Calculated properties

Within r²SCAN, RhAs₂O₆ (P4₂/mnm) is found to have a calculated band gap of 0.00 eV.

Ca₂ZnP₂ (Cmc2₁) was studied in HSE06, where its calculated band gap equals 1.69 eV.

Cs₇O₂I₃ (Cmmm) (start: HSE06) was studied in G0W0@HSE06 with spin-orbit coupling, where its calculated band gap equals 2.92 eV.

KTlGeSe₃ (C2/m) was studied in G0W0 with spin-orbit coupling, where its calculated band gap equals 2.40 eV.